Calculated properties

Formula; System; Theory; Remark; Result
ZrCp(NMe2)3 adsorbed on bare Si(100), with buckled dimers (p(2×2)); coverage 0.85 per nm², intact; HSE06-D3//r²SCAN+rVV10; "the same calculation in r2SCAN+rVV10 missed its lab check; partly dissociated, with a bond stretched by over 18%"; adsorption energy (negative if bound) -3.79 eV
butane adsorbed on hydroxylated α-Al2O3(0001), with 15.3 bridging OH per nm²; coverage 0.73 per nm², intact; HSE06-D3//r²SCAN+rVV10; not checked against measurements; adsorption energy (negative if bound) -0.46 eV
HCOOH adsorbed on amorphous SiO2 functionalized with Si-CH3 groups at 4.1 per nm²; coverage 0.69 per nm², intact; r²SCAN+rVV10; "not checked against measurements; one small patch, and a learned potential made the glass; at best metastable, as a reacted form is lower in r2SCAN+rVV10"; adsorption energy (negative if bound) -0.55 eV
Sn(NMe2)4 adsorbed on bare NiSi(010), in the setting Pnma, whose b is the shortest axis; coverage 0.44 per nm², intact; rev-vdW-DF2; "not checked against measurements; the thin slab distorts; the surface is metastable, as it has a lower form; at best metastable, as a reacted form is lower in r2SCAN+rVV10"; adsorption energy (negative if bound) -2.43 eV
atomic F adsorbed on fluorinated monoclinic HfO2(-111), with 18.3 F per nm²; coverage 0.76 per nm²; rev-vdW-DF2//r²SCAN+rVV10; "not checked against measurements; the surface is metastable, as it has a lower form; a bond of the surface opens"; "adsorption energy (negative if bound) -2.39 eV; E_ads (vs. ½ F2) -1.21 eV"
NH2 on pristine rutile-type TiO2(110); coverage 0.87 per nm², intact; rev-vdW-DF2//r²SCAN+rVV10; "not checked against measurements; depends on the slab's thickness"; adsorption energy (negative if bound) -1.17 eV
Ir(acac)3 adsorbed on Ir(111) precovered with 3.7 NH per nm²; 1.61 nm² cell, acac: acetylacetonate; optB88-vdW//rev-vdW-DF2; "the same calculation in rev-vdW-DF2 missed its lab check on clean surfaces; the search may have missed a lower arrangement of the layer"; adsorption energy E_ads (negative = bound) -1.48 eV
atomic N adsorbed on bare Mo(110); coverage 0.89 per nm²; r²SCAN+rVV10; this method missed its lab check; "adsorption energy (negative if bound) -6.75 eV; E_ads (vs. ½ N2) -1.96 eV"